compound & method & Mo-N bond length to the leaving ligand in the reactant [angstrom] & total Wiberg-Mayer bond index to the leaving ligand & k_rel (relaxed force constant) of the bond undergoing dissociation [N/m] & q_Bader(LG), reactant (LG = leaving group) [e] & vertical bond dissociation energy, electronic energy only [kJ mol⁻¹] \\
\hline
gas-phase reaction MoCl5(NCO) → MoCl5 + NCO & PBE0-D3(BJ) & 1.920 & 0.93 & 328 & -0.39 & 269 \\